Calculations on Fe3Ni2Pt4 [C2/m] with DFT (r2SCAN) yield a V_zz(Ni) of -2.39 ×10²¹ V/m², an asymmetry parameter of the electric field gradient at Ni of 0.03, an absolute value of the nuclear quadrupole coupling constant of nickel of 9.35 MHz and a highest NQR transition frequency for Ni of 4.68 MHz.

With DFT (r2SCAN), we obtain for Mo2IrPd [Pmm2] a calculated E_g of 0.00 eV.

Calculations on HfNb2In [Imm2] with DFT (r2SCAN) yield a V_zz(Hf) of 14.2 ×10²¹ V/m², an asymmetry parameter of the electric field gradient at Hf of 0.74, an absolute value of the nuclear quadrupole coupling constant of hafnium of 1153 MHz, a highest NQR transition frequency for Hf of 233 MHz, a V_zz(In) of -6.13 ×10²¹ V/m² and an asymmetry parameter of the electric field gradient at In of 0.39.

With r2SCAN+rVV10, we obtain for Rb2CaCe2Se6 [C2/m] a hole effective mass along [010] of 1.6 mₑ, a valence-band hole effective mass at an angle of 4° to a of 2.3 mₑ and a hole mass 4° off the ab-plane normal of 5.7 mₑ.

With DFT (r2SCAN), we obtain for TlCu3Se2 [C2/m] a bulk-to-shear modulus ratio of 2.78, a longitudinal speed of sound of 2.94 km/s, a transverse elastic wave velocity v_t of 1.45 km/s, a mean sound velocity v_m of 1.63 km/s, a θ_Debye of 179 K and a lower limit of lattice thermal conductivity of 0.45 W m⁻¹ K⁻¹.

Calculations on BaLa2S4 [Pnma] with r2SCAN+rVV10 yield an average Bader charge of Ba of 1.48 e, an average Bader charge of La of 1.92 e and an average Bader charge of S of -1.33 e.

With r2SCAN+rVV10 shifted to the HSE06 gap, we obtain for Rb3InOS2 [C2/m] an E_onset (direct absorption, α = 1/μm) of 3.40 eV, a calculated absorption edge offset above E_g of 0.27 eV, an E_onset (direct absorption, α = 10/μm) of 4.07 eV, a coefficient of direct absorption for 589 nm light of 0.00 per μm and a theoretical maximum power conversion efficiency of a 0.5 μm thick solar cell from direct absorption of 1.6 %.

With DFT (r2SCAN), we obtain for FeCo5Pt6 [Immm] a Fe 3d partial density of states at the Fermi level per eV per Fe atom of 0.48, a Co 3d partial density of states at the Fermi level per eV per Co atom of 1.04 and a Pt 5d partial density of states at the Fermi level per eV per Pt atom of 0.29.

Calculations on CaLa3Mg2 [P4/mmm] with DFT (r2SCAN) yield an ε″ (interband, 3 eV) of 7.8 and an ε″ (interband, 5 eV) of 3.3.

Calculations on Er2RuIn [P4/mmm] with DFT (r2SCAN) yield a density of states at the Fermi energy of 0.36 per eV per atom.

Calculations on Y3Rh2Pt [P4/mmm] with DFT (r2SCAN) yield an average QTAIM atomic volume of Y of 14.5 Å³, an average QTAIM atomic volume of Rh of 25.7 Å³ and an average QTAIM atomic volume of Pt of 27.2 Å³.

With r2SCAN+rVV10, we obtain for Er7IrI12 [R-3] an average QTAIM atomic volume of Er of 17.3 Å³, an average QTAIM atomic volume of Ir of 38.3 Å³ and an average QTAIM atomic volume of I of 46.6 Å³.